NaCaTiTaO6 in Pc was studied in r2SCAN, where its mass per unit volume equals 5.64 g/cm^3, its energy relative to the most stable decomposition products equals 12 meV per atom and its cohesion energy equals 6.43 eV/atom.